PBE0-D3(BJ)/SMD//B3LYP-D4 predicts that the Si–H bond-breaking reaction of the model silicon cluster Si(SiH3)2F-H with NH2O⁻ in water (3 additional explicit water molecules, 1 M etchant, associative mechanism) (remark: this method missed its lab check) has a reactant-complex free energy at 25 °C, referenced to the free reactants of 27.2 kJ mol⁻¹, a relative Gibbs energy of intermediate 1 (adduct, 25 °C, separated reactants = 0) of -21.4 kJ mol⁻¹, a ΔG‡(TS2) with respect to the separated reactants for Si–O bond formation at 25 °C of 20.1 kJ mol⁻¹, a Gibbs free energy of the second intermediate (adduct) relative to the separated reactants at 25 °C of 2.4 kJ mol⁻¹, a G(TS3) − G(separated reactants), Si–H breaks, H transfers, 25 °C of 30.1 kJ mol⁻¹ and a product-complex free energy at 25 °C, referenced to the free reactants of -93.4 kJ mol⁻¹.
DLPNO-CCSD(T)/CBS//B3LYP-D4 plus ωB97M-V/SMD solvation gives the aqueous-phase attack of the OH⁻ ion that cleaves the Si–N bond of Si(OH)3-NH2 (a cluster representing silicon nitride) (2 additional explicit water molecules, 1 M etchant, associative mechanism) (remark: this method missed its lab check) a reactant-complex free energy at 25 °C, referenced to the free reactants of -6.8 kJ mol⁻¹, a G(TS1) − G(separated reactants) for Si–O formation at 25 °C of 41.4 kJ mol⁻¹, a relative Gibbs energy of intermediate 1 (adduct, 25 °C, separated reactants = 0) of 6.2 kJ mol⁻¹, a TS2 free energy referenced to the free reactants (H-transfer step, T = 25 °C) of 22.9 kJ mol⁻¹, a Gibbs free energy of the second intermediate (adduct) relative to the separated reactants at 25 °C of -0.2 kJ mol⁻¹ and a Gibbs free energy of TS3 (H transfer) relative to the separated reactants at 25 °C of 4.5 kJ mol⁻¹.
PBE0-D3(BJ)/SMD//B3LYP-D4 predicts that the cleavage of the In–N bond by HCl in water for the InCl2(H2O)-NHIn(OH)2(H2O) cluster model of InN (3 extra explicit H2O, [preassociated etchant] = 1 M, via initial coordination of the entering group to the metal) (remark: this method missed its lab check; includes the metal's uptake of water; the metal may hold too few waters; forms with a further bridge, which can be much lower, were left out) has a reactant-complex free energy at 25 °C, referenced to the free reactants of -54.6 kJ mol⁻¹, a G(TS1) − G(separated reactants) for In–Cl formation at 25 °C of -33.7 kJ mol⁻¹, an intermediate free energy referenced to the free reactants (bond not yet broken, entering group other than water bonded to the metal, 25 °C) of -61.6 kJ mol⁻¹, a G_rel of the second TS (In–N bond rupture with 2 H transfers, 25 °C, isolated reactants = 0) of -1.0 kJ mol⁻¹ and a product-complex free energy at 25 °C, referenced to the free reactants of -74.2 kJ mol⁻¹.
PBE0-D3(BJ)/SMD//B3LYP-D4 predicts that the aqueous cleavage of the Si-Ge bond of Si(GeH3)3-GeH3 (a cluster model of SiGe) by water (helped by NH3) (3 further explicit waters, etchant at 1 mol/L, associative path) (remark: this method missed its lab check) has a reactant-complex free energy at 25 °C, referenced to the free reactants of 25.8 kJ mol⁻¹, a free energy of TS1 (Si–O formation with H transfer) relative to the isolated reactants at 25 °C of 85.3 kJ mol⁻¹, a relative Gibbs energy of intermediate 1 (adduct, 25 °C, separated reactants = 0) of 72.0 kJ mol⁻¹, a free energy of the second transition state (Si–Ge bond breaking) relative to the isolated reactants at 25 °C of 88.3 kJ mol⁻¹, a ΔG of the second intermediate vs. separated reactants (bond broken, new group bound to the center, 25 °C) of 64.5 kJ mol⁻¹ and a Gibbs free energy of TS3 (H transfer) relative to the separated reactants at 25 °C of 70.9 kJ mol⁻¹.
LC-ωPBE-D3(BJ)/SMD//B3LYP-D4 predicts that the reaction of H3O⁺(aq) with the low-k SiOCH model cluster Si(CH3)F2-OSiH3 that hydrolyzes the Si–O bond (3 additional explicit water molecules, 1 M etchant, associative mechanism) (remark: this method missed its lab check; probably too high, as the hydronium must stay beside the bond) has a reactant-complex free energy at 25 °C, referenced to the free reactants of 39.6 kJ mol⁻¹, a relative Gibbs energy of intermediate 1 (adduct, 25 °C, separated reactants = 0) of 88.1 kJ mol⁻¹, a TS2 free energy referenced to the free reactants (H-transfer step, T = 25 °C) of 96.2 kJ mol⁻¹, a Gibbs free energy of the second intermediate (adduct) relative to the separated reactants at 25 °C of 87.6 kJ mol⁻¹ and a product-complex free energy at 25 °C, referenced to the free reactants of 59.0 kJ mol⁻¹.
ωB97M-V/SMD//B3LYP-D4 gives the aqueous cleavage of the Si-Ge bond of SiH2-Ge on an edge of a ten-atom cage cut from silicon and capped with H, as on a (100) face, with Si elsewhere (a cluster model of SiGe) by HF2⁻ (3 additional explicit water molecules, 1 M etchant, associative mechanism) (remark: this method missed its lab check) a reactant-complex free energy at 25 °C, referenced to the free reactants of 27.1 kJ mol⁻¹, a G(TS1) − G(separated reactants) for Si–F formation at 25 °C of 59.7 kJ mol⁻¹, a relative Gibbs energy of intermediate 1 (adduct, 25 °C, separated reactants = 0) of 46.2 kJ mol⁻¹, a ΔG of the second intermediate vs. separated reactants (bond broken, new group bound to the center, 25 °C) of 55.6 kJ mol⁻¹, a Gibbs free energy of TS3 (H transfer) relative to the separated reactants at 25 °C of 58.8 kJ mol⁻¹ and a product-complex free energy at 25 °C, referenced to the free reactants of -36.1 kJ mol⁻¹.
ωB97M-V/SMD//B3LYP-D4 predicts that HF-induced splitting of Si(GeH3)3-OH (SiGe model cluster) at its Si–O bond with H3O⁺ as co-reactant under aqueous conditions (associative mechanism, 3 additional explicit waters, preformed etchant complex at 1 mol/L) (remark: this method missed its lab check) has a reactant-complex free energy at 25 °C, referenced to the free reactants of 19.0 kJ mol⁻¹, a free energy of TS1 (Si–F formation with H transfer) relative to the isolated reactants at 25 °C of 37.1 kJ mol⁻¹, a Gibbs free energy change for forming the intermediate adduct from the separated reactants at 25 °C of 30.2 kJ mol⁻¹ and a product-complex free energy at 25 °C, referenced to the free reactants of 1.0 kJ mol⁻¹.
ωB97M-V/C-PCM//B3LYP-D4 predicts that aqueous Si–N bond breaking in Si(NH2)(OH)2–NH2 (model cluster for silicon nitride) by the HO2⁻ ion without breaking its O–O bond (3 additional explicit water molecules, 1 M etchant, associative mechanism) (remark: this method missed its lab check) has a reactant-complex free energy at 25 °C, referenced to the free reactants of 15.6 kJ mol⁻¹, a G(TS1) − G(separated reactants) for Si–O formation at 25 °C of 30.4 kJ mol⁻¹, a relative Gibbs energy of intermediate 1 (adduct, 25 °C, separated reactants = 0) of 14.8 kJ mol⁻¹, a ΔG(TS2, 2 H transfers) vs. separated reactants at 25 °C of 31.0 kJ mol⁻¹, a Gibbs free energy of the second intermediate (adduct) relative to the separated reactants at 25 °C of 4.6 kJ mol⁻¹ and a TS3 free energy vs. free reactants (Si-N bond rupture, 25 °C) of 8.5 kJ mol⁻¹.
ωB97M-V/C-PCM//B3LYP-D4 gives B–F hydrolysis of [BF3-F]⁻ (aq, HF-assisted) (direct mechanism with no adduct intermediate, 3 additional explicit waters, etchant concentration 1 mol/L) (remark: this method missed its lab check) a reactant-complex free energy at 25 °C, referenced to the free reactants of 28.5 kJ mol⁻¹, a ΔG‡ relative to separated reactants (B–O forming, B–F breaking, 3 H transfers, 25 °C) of 139.8 kJ mol⁻¹ and a product-complex free energy at 25 °C, referenced to the free reactants of 51.1 kJ mol⁻¹.
DLPNO-CCSD(T)/CBS//B3LYP-D4 plus ωB97M-V/SMD solvation gives Si-Si scission of SiH2(NH2)-SiH3 by HF, aqueous phase, Si-rich SiN_x cluster model (3 additional explicit water molecules, 1 M etchant, associative mechanism) (remark: this method missed its lab check) a reactant-complex free energy at 25 °C, referenced to the free reactants of 13.4 kJ mol⁻¹, a G(TS1) − G(separated reactants) for Si–F formation at 25 °C of 23.1 kJ mol⁻¹, a relative Gibbs energy of intermediate 1 (adduct, 25 °C, separated reactants = 0) of -38.8 kJ mol⁻¹, a Gibbs free energy of the second intermediate (adduct) relative to the separated reactants at 25 °C of 14.8 kJ mol⁻¹, a TS3 Gibbs energy relative to the reactant asymptote, Si-Si bond rupture, 25 °C of 54.5 kJ mol⁻¹ and a G(Int3) − G(separated reactants) at 25 °C (Int3: bond cleaved, new group on the centre) of 36.7 kJ mol⁻¹.
LC-ωPBE-D3(BJ)/SMD//B3LYP-D4 gives the aqueous cleavage of the Si-O bond of SiF3-OSi(OH)3 (a cluster model of SiO2) by acid hydrolysis with H3O⁺ (6 further explicit waters, etchant at 1 mol/L, associative path) (remark: this method missed its lab check; probably too high, as the hydronium must stay beside the bond) a reactant-complex free energy at 25 °C, referenced to the free reactants of 24.9 kJ mol⁻¹, a relative Gibbs energy of intermediate 1 (adduct, 25 °C, separated reactants = 0) of 17.7 kJ mol⁻¹, a TS2 free energy referenced to the free reactants (H-transfer step, T = 25 °C) of 43.9 kJ mol⁻¹, a Gibbs free energy of the second intermediate (adduct) relative to the separated reactants at 25 °C of 40.4 kJ mol⁻¹, a TS3 free energy vs. free reactants (Si-O bond rupture, 25 °C) of 46.6 kJ mol⁻¹ and a product-complex free energy at 25 °C, referenced to the free reactants of 35.2 kJ mol⁻¹.
r2SCAN-D4/SMD//B3LYP-D4 gives the aqueous Sn(OH)-OSnOH + F⁻ reaction (Sn–O cleavage, SnO cluster model) (3 added explicit waters, c(etchant) = 1 mol/L, via initial addition of the new group to the metal) (remark: this method missed its lab check; includes the metal's uptake of water; the metal may hold too few waters; forms with a further bridge, which can be much lower, were left out) a reactant-complex free energy at 25 °C, referenced to the free reactants of -64.8 kJ mol⁻¹, a G(TS1) − G(separated reactants) for Sn–F formation at 25 °C of -44.0 kJ mol⁻¹, an intermediate free energy referenced to the free reactants (bond not yet broken, entering group other than water bonded to the metal, 25 °C) of -88.3 kJ mol⁻¹, a free energy of the second transition state (Sn–O bond breaking) relative to the isolated reactants at 25 °C of -64.4 kJ mol⁻¹ and a product-complex free energy at 25 °C, referenced to the free reactants of -69.9 kJ mol⁻¹.
r2SCAN-D4/SMD//B3LYP-D4 gives the aqueous reaction of OH⁻ and N(CH3)4⁺ with Si(NH2)F2-NHSiH3 (a model cluster for Si3N4) that breaks the Si–N bond (associative mechanism, 3 additional explicit waters, preformed etchant complex at 1 mol/L) (remark: this method missed its lab check) a reactant-complex free energy at 25 °C, referenced to the free reactants of 23.7 kJ mol⁻¹, a relative Gibbs energy of intermediate 1 (adduct, 25 °C, separated reactants = 0) of -47.6 kJ mol⁻¹, a TS2 free energy referenced to the free reactants (H-transfer step, T = 25 °C) of 1.5 kJ mol⁻¹, a Gibbs free energy of the second intermediate (adduct) relative to the separated reactants at 25 °C of 0.1 kJ mol⁻¹ and a product-complex free energy at 25 °C, referenced to the free reactants of -71.3 kJ mol⁻¹.
r2SCAN-D4/SMD//B3LYP-D4 gives aqueous Si–Si hydrolysis of the silicon model cluster Si(SiH3)(OH)2–SiH3 (microsolvated by 6 additional waters, in pure water, associative channel) (remark: this method missed its lab check) a reactant-complex free energy at 25 °C, referenced to the free reactants of 1.3 kJ mol⁻¹, a relative Gibbs energy of intermediate 1 (adduct, 25 °C, separated reactants = 0) of 61.6 kJ mol⁻¹, a G(TS2) − G(separated reactants) for the Si–Si bond-breaking step at 25 °C of 71.9 kJ mol⁻¹, a ΔG of the second intermediate vs. separated reactants (bond broken, new group bound to the center, 25 °C) of 47.3 kJ mol⁻¹, a Gibbs free energy of TS3 (H transfer) relative to the separated reactants at 25 °C of 43.7 kJ mol⁻¹ and a product-complex free energy at 25 °C, referenced to the free reactants of -96.7 kJ mol⁻¹.
ωB97M-V/SMD//B3LYP-D4 predicts that the breaking of an edge Si-H bond in SiH-H by the NH2O⁻ anion in water, on a ten-atom silicon cage with H caps mimicking a (100) face (3 additional explicit water molecules, 1 M etchant, associative mechanism) (remark: this method missed its lab check) has a reactant-complex free energy at 25 °C, referenced to the free reactants of 22.3 kJ mol⁻¹, a Gibbs free energy change for forming the intermediate adduct from the separated reactants at 25 °C of 0.9 kJ mol⁻¹, a Gibbs energy change from the separated reactants to transition state 2 (Si–H bond scission accompanied by hydrogen transfer) at 25 °C of 65.5 kJ mol⁻¹ and a product-complex free energy at 25 °C, referenced to the free reactants of -58.2 kJ mol⁻¹.
ωB97M-V/SMD//B3LYP-D4 gives the aqueous oxidation of the Ge-Si bond of GeH(SiH3)2-SiH3 (a cluster model of SiGe) by peracetic acid with HF (3 further explicit waters, etchant at 1 mol/L, its parts already together, one-step oxidation) (remark: this method missed its lab check) a reactant-complex free energy at 25 °C, referenced to the free reactants of 26.6 kJ mol⁻¹, a Gibbs energy of the transition state relative to the separated reactants (Ge-O forms, Si-O forms, Ge-Si breaks, O-O breaks and 4 H transfers, 25 °C) of 118.4 kJ mol⁻¹ and a product-complex free energy at 25 °C, referenced to the free reactants of -395.8 kJ mol⁻¹.
PBE0-D3(BJ)/SMD//B3LYP-D4 gives Ge-H bond oxidation by aqueous ClO⁻ (SiGe cluster model GeH2(SiH3)-H) (3 extra explicit waters, c(etchant) = 1 mol/L, oxidation in one step) (remark: this method missed its lab check) a reactant-complex free energy at 25 °C, referenced to the free reactants of 30.6 kJ mol⁻¹, a Gibbs energy of the transition state relative to the separated reactants (Ge-O forms, H-O forms, Ge-H breaks and O-Cl breaks, 25 °C) of 104.9 kJ/mol and a product-complex free energy at 25 °C, referenced to the free reactants of -307.0 kJ mol⁻¹.
r2SCAN-D4/SMD//B3LYP-D4 gives the acid (H3O⁺) hydrolysis of the Al–O bond of the Al silicate cluster model Al(OH)2(H2O)–OSi(OH)3 in water (hydrolysis in 1 M etchant with 3 extra explicit solvent waters) (remark: this method missed its lab check; includes the metal's uptake of water; the metal may hold too few waters; forms with a further bridge, which can be much lower, were left out) a reactant-complex free energy at 25 °C, referenced to the free reactants of -24.8 kJ mol⁻¹ and a product-complex free energy at 25 °C, referenced to the free reactants of -3.0 kJ mol⁻¹.
PBE0-D3(BJ)/SMD//B3LYP-D4 predicts that the aqueous HF + HCl etch step that breaks the Si-O bond of the SiO2 model cluster Si(OSiH3)(OH)2-OH (associative mechanism, 3 additional explicit waters, preformed etchant complex at 1 mol/L) (remark: this method missed its lab check) has a reactant-complex free energy at 25 °C, referenced to the free reactants of 10.0 kJ mol⁻¹, a ΔG‡(TS1) relative to separated reactants (Si–F formation + 3 H transfers, 25 °C) of 60.6 kJ mol⁻¹, a relative Gibbs energy of intermediate 1 (adduct, 25 °C, separated reactants = 0) of 24.0 kJ mol⁻¹, a Gibbs free energy of the second intermediate (adduct) relative to the separated reactants at 25 °C of 22.2 kJ mol⁻¹, a free energy of the second transition state (Si–O bond breaking) relative to the isolated reactants at 25 °C of 27.3 kJ mol⁻¹ and a product-complex free energy at 25 °C, referenced to the free reactants of -12.7 kJ mol⁻¹.
PBE0-D3(BJ)/SMD//B3LYP-D4 gives the aqueous cleavage of the Si-C bond of SiF3-C(SiH3)3 (a cluster model of SiC or SiCO) by HF (3 further explicit waters, etchant at 1 mol/L, associative path) (remark: this method missed its lab check) a reactant-complex free energy at 25 °C, referenced to the free reactants of 28.0 kJ mol⁻¹, a free energy of TS1 (Si–F formation with H transfer) relative to the isolated reactants at 25 °C of 39.4 kJ mol⁻¹, a Gibbs free energy change for forming the intermediate adduct from the separated reactants at 25 °C of 14.1 kJ mol⁻¹, a G_rel(TS2) at 25 °C (Si–C bond rupture and H transfer, separated reactants = 0) of 133.4 kJ mol⁻¹ and a product-complex free energy at 25 °C, referenced to the free reactants of -54.6 kJ mol⁻¹.
LC-ωPBE-D3(BJ)/SMD//B3LYP-D4 predicts that the Si(OH)-Si + NH2O⁻ reaction in water (Si–Si cleavage, (111)-like corner of the H-capped Si10 cage) (3 additional explicit water molecules, 1 M etchant, associative mechanism) (remark: this method missed its lab check) has a reactant-complex free energy at 25 °C, referenced to the free reactants of -25.0 kJ mol⁻¹, a free energy of TS1 (Si–O formation with H transfer) relative to the isolated reactants at 25 °C of 16.1 kJ mol⁻¹, a relative Gibbs energy of intermediate 1 (adduct, 25 °C, separated reactants = 0) of 0.2 kJ mol⁻¹, a ΔG of the second intermediate vs. separated reactants (bond broken, new group bound to the center, 25 °C) of 13.2 kJ mol⁻¹, a Gibbs free energy of TS3 (H transfer) relative to the separated reactants at 25 °C of 31.0 kJ mol⁻¹ and a product-complex free energy at 25 °C, referenced to the free reactants of -68.2 kJ mol⁻¹.
LC-ωPBE-D3(BJ)/SMD//B3LYP-D4 gives the aqueous cleavage of the Si-O bond of Si(OSiH3)3-OSiH3 (a cluster model of SiO2) by H2F3⁻ (3 further explicit waters, etchant at 1 mol/L, associative path) (remark: this method missed its lab check) a reactant-complex free energy at 25 °C, referenced to the free reactants of 41.7 kJ mol⁻¹, a G(TS1) − G(separated reactants) for Si–F formation at 25 °C of 62.0 kJ mol⁻¹, a relative Gibbs energy of intermediate 1 (adduct, 25 °C, separated reactants = 0) of 44.7 kJ mol⁻¹, a TS2 free energy referenced to the free reactants (H-transfer step, T = 25 °C) of 56.7 kJ mol⁻¹, a Gibbs free energy of the second intermediate (adduct) relative to the separated reactants at 25 °C of 53.0 kJ mol⁻¹ and a TS3 free energy vs. free reactants (Si-O bond rupture, 25 °C) of 60.2 kJ mol⁻¹.
LC-ωPBE-D3(BJ)/SMD//B3LYP-D4 predicts that Si–Ge bond oxidation in SiH2(OH)-GeH3 (SiGe cluster model) by aqueous H2SO5 (3 extra explicit H2O, preassociated etchant at 1 mol/L, multistep oxidation) (remark: this method missed its lab check) has a reactant-complex free energy at 25 °C, referenced to the free reactants of 15.6 kJ mol⁻¹, a Gibbs free energy change for forming the intermediate adduct from the separated reactants at 25 °C of 38.8 kJ mol⁻¹, a Gibbs energy of the second transition state relative to the separated reactants (Si-O forms, Ge-O forms, Si-Ge breaks, O-O breaks and H transfer, 25 °C) of 109.2 kJ/mol and a product-complex free energy at 25 °C, referenced to the free reactants of -456.3 kJ mol⁻¹.
ωB97M-V/SMD//B3LYP-D4 gives the aqueous oxidation of the Si-H bond of Si(OH)-H on an edge of a ten-atom cage cut from silicon and capped with H, as on a (100) face (a cluster model of silicon) by H2O2 with F⁻ (3 extra explicit H2O, preassociated etchant at 1 mol/L, multistep oxidation) (remark: this method missed its lab check) a reactant-complex free energy at 25 °C, referenced to the free reactants of 10.0 kJ mol⁻¹, a free energy of TS1 (Si–O formation with H transfer) relative to the isolated reactants at 25 °C of 51.3 kJ mol⁻¹, a Gibbs free energy change for forming the intermediate adduct from the separated reactants at 25 °C of 45.4 kJ mol⁻¹, a Gibbs free energy of TS2 (H–O formation, Si–H and O–O cleavage, H transfer) relative to the separated reactants at 25 °C of 93.3 kJ mol⁻¹ and a product-complex free energy at 25 °C, referenced to the free reactants of -436.6 kJ mol⁻¹.